First-principles data

[r²SCAN] amorphous InGaZnO4 (cooled at 270 K/ps), O atom (bonded to 3 In and 1 Zn; 3.13 Å from the defect) at an O vacancy (charge 0; the missing O was bonded to 2 In and 2 Zn; nearest metals Zn at 1.5 Å, Zn at 1.9 Å, In at 1.9 Å, In at 2.4 Å and Ga at 3.5 Å) (remark: such values missed their lab check; a learned potential made the glass): quadrupole coupling C_Q of ¹⁷O = -2.43 MHz, field-gradient asymmetry η = 0.15